Computed values

formula; symmetry; system; functional; remark; result
W4Se5Te3; Cm; -; rev-vdW-DF2; -; directional harmonic mean hole mass ⟨1/m_h*⟩⁻¹ 1.104 m_e
AgCoRhF6; P312; -; AM05+U; -; "directional harmonic mean hole mass ⟨1/m_h*⟩⁻¹ 3.977 m_e; highest spin magnetic moment among all atomic sites 2.790 μ_B"
SiCl3; R-3; (0001) plane strained biaxially by -1.6%; HLE17; doubtful; directional harmonic mean hole mass ⟨1/m_h*⟩⁻¹ 3.445 m_e
BaCaMnO4; I4mm; under uniaxial strain of +1% in the [001] direction; PBEsol; doubtful; directional harmonic mean hole mass ⟨1/m_h*⟩⁻¹ 1.690 m_e
Sn3SbO4F3; R3; -; r2SCAN; -; directional harmonic mean hole mass ⟨1/m_h*⟩⁻¹ 2.312 m_e
CdInBr3; Pnma; -; r2SCAN; -; directional harmonic mean hole mass ⟨1/m_h*⟩⁻¹ 2.396 m_e
C12O12Ru4S4; I-43m; external pressure of 1.5 GPa; HSE06; doubtful; directional harmonic mean hole mass ⟨1/m_h*⟩⁻¹ 5.735 m_e
BaPbHgO2Br2; Cm; -; vdW-DF-C09; doubtful; directional harmonic mean hole mass ⟨1/m_h*⟩⁻¹ 2.854 m_e